[HLE17] MgCaSbI, Ag-on-Ca substitution in a sheet, 1 in 8 (remark: doubtful: the moment doesn't fit the electron count, so bands are partly filled on this k-mesh): M_tot per cell = 0.556 μB, largest on-site spin moment = 0.053 μB
[LDA] monoclinic Zn3CdS2Se2 in Cm, monoclinic, (010) face, 9.9 Å film: ionization potential (IP) = 5.94 eV
[PBEsol] monoclinic Hf2Y2N3 in C2/m, monoclinic, (001) face, 5.5 Å film: specific surface energy = 1.95 J m-2
[PBEsol] hexagonal Al3NiY3Ge2 in P-62m, hexagonal, (10-10) face, 17.9 Å film: work function φ = 3.10 eV
[r2SCAN] hexagonal Hf3SrN4 in P6_3/mmc, hexagonal, neutral vacant N site (3-fold site), 48-atom cell: average DOS within approximately ±0.4 eV of the Fermi level = 0.260 states/eV per atom
[r2SCAN] tetragonal Co2CeGe2 in I4/mmm, tetragonal, (100) face, 4.0 Å film: calculated direct band gap = 0.585 eV
[r2SCAN] wurtzite GaAs in P63mc, S substituting for As, 1 in 24 (remark: doubtful): energy of substitution = 0.43 eV
[r2SCAN] tetragonal Pd2PtBa4 in I-42d, tetragonal, neutral vacant Pd site, 28-atom cell, from the pure elements: defect formation energy = 0.94 eV
[HSE12s] monoclinic VSi2O6 in C2/c, monoclinic, (001) face, 7.5 Å film: largest on-site spin moment = 1.657 μB
[HSE06] rhombohedral NbHf2Al4C6 in R-3m, rhombohedral, Pb-on-Al substitution (4-fold site), 1 in 16: average DOS within approximately ±0.4 eV of the Fermi level = 0.095 states/eV per atom
[r2SCAN] orthorhombic Pt2WGe3 in Pmc2_1, orthorhombic: calculated band gap = 0.00 eV
[HSE06] monoclinic SnPb4Se2Te3 in Cm, monoclinic, (010) face, 4.4 Å film: mean nearest-neighbor separation = 2.900 Å, slab thickness d between the centres of the outermost atoms = 2.568 Å, separation of the closest pair of atoms = 2.737 Å
[PBEsol] orthorhombic Ti2N2O in Cmc2_1, orthorhombic, (010) face, 12.0 Å film: specific surface energy = 1.42 J m-2
[PBEsol] tetragonal PdMnSrAs2 in I-4m2, tetragonal, (100) face, 4.2 Å film: total magnetic moment per atom = 0.60 μB per atom
[HISS] monoclinic Zn2SeTe in Cm, monoclinic, (010) face, 8.3 Å film: ionization potential (IP) = 6.29 eV
[LDA] LiBa2CuP2 in P-6m2, (11-20) surface, 8.6 Å film: ionization potential (IP) = 3.17 eV